Simulation summary

Cu2WTe4 (I-42m, no. 121)
functional: r2SCAN+rVV10
E_form of the lowest-energy stoichiometric antisite pair: 2.32 eV